Simulation summary

S at the Σ3 (111)[1-10] symmetric tilt grain boundary (coherent twin) in fcc Ir (substituting for Ir, 1.3 solute atoms per nm²) was studied in r2SCAN meta-GGA, where its nearest-neighbour S–Ir spacing (minimum) equals 2.34 Å, its Bader charge on the sulfur solute equals -0.19 e and its change in grain boundary normal expansion with respect to the clean boundary equals 0.01 Å.